Simulation summary

Q: What does r2SCAN+rVV10 give for an F atom (bonded to Ti) of intact adsorbed TiF4 on clean α-Al2O3(0001) (surface coverage 0.73 nm⁻²) (remark: partly dissociated, with a bond stretched by over 18%)?
A: The d(F–Ti) is 1.76 angstrom and the height z (z = 0 at the top heavy atom of the adsorbate-free surface) is 3.1 angstrom.